Calculated properties

Within r²SCAN, LiMg2VNi2 [I41/amd] is found to have a maximum local magnetic moment of 1.17 μB, a μ_0M_s of 0.08 T, an absolute value of the spin polarization at E$_F$ of 25 % and an E(lowest non-FM order) − E(FM) of -26 meV per magnetic atom.
Co$_3$Ag$_3$Sb$_4$ [P4/mmm, no. 123] was studied in r2SCAN+rVV10 (remark: the magnetic order is undecided), where its maximum local magnetic moment equals 2.15 μB, its μ_0M_s equals 0.00 T, its absolute value of the spin polarization at E$_F$ equals 0.00 % and its E(lowest non-FM order) − E(FM) equals -2 meV per magnetic atom.
Within r²SCAN, DyFeC [P4$_2$/mmc, no. 131] (remark: 4f moments left out) is found to have a maximum local magnetic moment of 2.01 μB, a μ_0M_s of 0.00 T, an absolute value of the spin polarization at E$_F$ of 0.00 % and an E(lowest non-FM order) − E(FM) of -198 meV per magnetic atom.
CaCr$_2$S$_4$ [Pnma, no. 62] was studied in r²SCAN, where its maximum local magnetic moment equals 2.75 μB, its μ_0M_s equals 0.00 T and its E(lowest non-FM order) − E(FM) equals -5 meV per magnetic atom.
NaFeCr$_2$O$_8$ [C2/m, no. 12] was studied in r2SCAN+U, where its maximum local magnetic moment equals 3.99 μB, its μ_0M_s equals 0.00 T and its E(lowest non-FM order) − E(FM) equals -7 meV per magnetic atom.
Within r2SCAN+rVV10, Mg$_3$NiSb [P2, no. 3] (remark: the magnetic order is undecided) is found to have a maximum local magnetic moment of 0.41 μB, a μ_0M_s of 0.02 T, an absolute value of the spin polarization at E$_F$ of 17 % and an E(lowest non-FM order) − E(FM) of 0.0 meV per magnetic atom.
ScCrF$_5$ [P2$_1$/c, no. 14] was studied in r2SCAN+U (remark: the magnetic order is undecided), where its maximum local magnetic moment equals 3.06 μB, its μ_0M_s equals 0.45 T and its E(lowest non-FM order) − E(FM) equals 0.0 meV per magnetic atom.
VCo [Pm-3m, no. 221] was studied in r²SCAN, where its maximum local magnetic moment equals 1.56 μB, its μ_0M_s equals 0.95 T, its absolute value of the spin polarization at E$_F$ equals 63 % and its E(lowest non-FM order) − E(FM) equals 77 meV per magnetic atom.
CuMn$_2$AlTe$_4$ [I-42m, no. 121] was studied in r²SCAN, where its maximum local magnetic moment equals 4.32 μB, its μ_0M_s equals 0.00 T and its E(lowest non-FM order) − E(FM) equals -72 meV per magnetic atom.
Within r²SCAN, Co$_2$Ni$_4$Ge$_3$ [Pnma, no. 62] is found to have a maximum local magnetic moment of 1.47 μB, a μ_0M_s of 0.00 T, an absolute value of the spin polarization at E$_F$ of 0.00 % and an E(lowest non-FM order) − E(FM) of -31 meV per magnetic atom.
FePtInO$_5$ [Cc, no. 9] was studied in r2SCAN+U, where its maximum local magnetic moment equals 3.87 μB, its μ_0M_s equals 0.00 T and its E(lowest non-FM order) − E(FM) equals -43 meV per magnetic atom.
NiWN2 [P63/mmc] was studied in r²SCAN, where its maximum local magnetic moment equals 1.37 μB, its μ_0M_s equals 0.00 T and its E(lowest non-FM order) − E(FM) equals -93 meV per magnetic atom.
Within r²SCAN, CaFe3 [P4mm] is found to have a maximum local magnetic moment of 2.96 μB, a μ_0M_s of 1.36 T, an absolute value of the spin polarization at E$_F$ of 73 % and an E(lowest non-FM order) − E(FM) of 38 meV per magnetic atom.
BaNb$_2$Co$_2$As$_4$ [P2$_1$/m, no. 11] was studied in r²SCAN (remark: the magnetic order is undecided), where its maximum local magnetic moment equals 1.15 μB, its μ_0M_s equals 0.00 T, its absolute value of the spin polarization at E$_F$ equals 0.00 % and its E(lowest non-FM order) − E(FM) equals -2 meV per magnetic atom.
Sr$_5$C$_2$Te [Cm, no. 8] was studied in r²SCAN, where its maximum local magnetic moment equals 0.11 μB, its μ_0M_s equals 0.00 T, its absolute value of the spin polarization at E$_F$ equals 15 % and its E(lowest non-FM order) − E(FM) equals 155 meV per magnetic atom.
Within r2SCAN+U, TlFeO4C [Pbca] is found to have a maximum local magnetic moment of 3.88 μB, a μ_0M_s of 0.00 T and an E(lowest non-FM order) − E(FM) of -155 meV per magnetic atom.
Within r²SCAN, Ti$_2$TaMn$_3$Ge$_3$ [Amm2, no. 38] is found to have a maximum local magnetic moment of 3.34 μB, a μ_0M_s of 0.69 T, an absolute value of the spin polarization at E$_F$ of 10 % and an E(lowest non-FM order) − E(FM) of 120 meV per magnetic atom.
CdCr$_3$S$_4$ [Pmn2$_1$, no. 31] was studied in r²SCAN, where its maximum local magnetic moment equals 3.31 μB, its μ_0M_s equals 0.00 T and its E(lowest non-FM order) − E(FM) equals -3 meV per magnetic atom.
Within r2SCAN+U, Ti$_2$GeTc$_3$O$_{12}$ [I4$_1$md, no. 109] is found to have a maximum local magnetic moment of 1.59 μB and a μ_0M_s of 0.00 T.
Within r²SCAN, Nb$_2$V$_5$Cu$_3$ [Amm2, no. 38] is found to have a maximum local magnetic moment of 1.17 μB, a μ_0M_s of 0.03 T and an absolute value of the spin polarization at E$_F$ of 5 %.
Within r2SCAN+U, Mo$_2$O$_5$ [C2/c, no. 15] is found to have a maximum local magnetic moment of 1.52 μB, a μ_0M_s of 0.00 T and an E(lowest non-FM order) − E(FM) of -4 meV per magnetic atom.
CrFeGe [F-43m, no. 216] was studied in r²SCAN, where its maximum local magnetic moment equals 2.57 μB, its μ_0M_s equals 0.05 T, its absolute value of the spin polarization at E$_F$ equals 63 % and its E(lowest non-FM order) − E(FM) equals -107 meV per magnetic atom.
Bi2NiS5 [R-3m] was studied in r2SCAN+rVV10, where its maximum local magnetic moment equals 0.42 μB, its μ_0M_s equals 0.00 T, its absolute value of the spin polarization at E$_F$ equals 85 % and its E(lowest non-FM order) − E(FM) equals 6 meV per magnetic atom.
BaFeSn [P-1, no. 2] was studied in r²SCAN (remark: the magnetic order is undecided), where its maximum local magnetic moment equals 2.92 μB, its μ_0M_s equals 0.35 T and its absolute value of the spin polarization at E$_F$ equals 34 %.
Ca2Gd2O5 [C2/m] was studied in r²SCAN, where its maximum local magnetic moment equals 6.85 μB, its μ_0M_s equals 0.00 T and its E(lowest non-FM order) − E(FM) equals -4 meV per magnetic atom.
Within r²SCAN, Li$_2$Mn$_3$Ga$_2$Te$_8$ [P-4, no. 81] is found to have a maximum local magnetic moment of 4.24 μB, a μ_0M_s of 0.33 T, an absolute value of the spin polarization at E$_F$ of 100 % and an E(lowest non-FM order) − E(FM) of 8 meV per magnetic atom.
Within r2SCAN+rVV10, Fe2ScSbS5 [P-1] is found to have a maximum local magnetic moment of 3.20 μB, a μ_0M_s of 0.01 T and an absolute value of the spin polarization at E$_F$ of 53 %.
Cr2SnGe [P21/m] was studied in r²SCAN, where its maximum local magnetic moment equals 2.97 μB, its μ_0M_s equals 0.00 T and its absolute value of the spin polarization at E$_F$ equals 0.00 %.
Within r²SCAN, CuV$_3$O$_8$ [P-1, no. 2] is found to have a maximum local magnetic moment of 0.69 μB, a μ_0M_s of 0.00 T and an E(lowest non-FM order) − E(FM) of -34 meV per magnetic atom.
Within r²SCAN, Fe2OsAl [Pmmm] is found to have a maximum local magnetic moment of 2.98 μB, a μ_0M_s of 0.00 T, an absolute value of the spin polarization at E$_F$ of 0.00 % and an E(lowest non-FM order) − E(FM) of -40.5 meV per magnetic atom.
CoPt$_3$ [P-6m2, no. 187] was studied in r²SCAN, where its maximum local magnetic moment equals 2.30 μB, its μ_0M_s equals 0.65 T, its absolute value of the spin polarization at E$_F$ equals 52 % and its E(lowest non-FM order) − E(FM) equals 17 meV per magnetic atom. In the lab, CoPt3 (L1_2 ordered, Pm-3m) shows an ordered moment of 1.64 μB (for Co, bulk, chemically ordered, polarized neutron scattering). In the lab, CoPt3 (Pm-3m) shows a saturation magnetisation of 0.377 T.
VTlH [P-1, no. 2] was studied in r²SCAN, where its maximum local magnetic moment equals 1.32 μB, its μ_0M_s equals 0.00 T and its absolute value of the spin polarization at E$_F$ equals 0.00 %.